Ir (fcc) sigma-7 (321)[-111] symmetric tilt grain boundary with S solute, solute swapped for an Ir atom 0.5 Å from the plane of the boundary, one per 0.83 nm² of boundary area
functional: DFT-r2SCAN
remark: this method missed its lab check
segregation energy relative to a substitutional site in bulk Ir (negative = favorable segregation): -1.40 eV